r²SCAN run on AgCu2Pt [Cmmm, orthorhombic] finished: nearest neighbours (Cu–Ag) = 2.64 Å, nearest neighbours (Pt–Cu) = 2.64 Å